crystal, space group, theory, remark, "E_mix (ref. VIr and WIr, both Cmmm) [meV atom⁻¹]"
V-W-Ir compound VW3Ir4, Imm2, PBEsol, doubtful: the cell and its end members may not have kept one structure, 20.77
VWIr2, Imma, HISS, doubtful: it includes the strain energy of another functional's geometry, 20.45